Cd2SeTe (space group Pmm2), neutral Cd vacancy (site 1 of 6), 24-atom cell | r2SCAN+D3(BJ) (remark: doubtful) | net magnetic moment of the simulation cell (spin only) 0.148 μ_B | largest on-site spin moment 0.067 μ_B
RbClF (space group I4/mmm, tetragonal), neutral vacancy on the F sublattice, simulation box of 30 atoms | r²SCAN | net magnetic moment of the simulation cell (spin only) 0.999 μ_B | largest on-site spin moment 0.489 μ_B
Na3AlAs2 (space group Ibam, orthorhombic), Sn replacing As, site fraction 1/16 | optB88-vdW | net magnetic moment of the simulation cell (spin only) 1.001 μ_B | largest on-site spin moment 0.243 μ_B
monoclinic yttria (space group C2/m, monoclinic), H replacing O (site 5 of 5), site fraction 1/18 | r2SCAN+D3(BJ) | net magnetic moment of the simulation cell (spin only) 1 μ_B | largest on-site spin moment 0.039 μ_B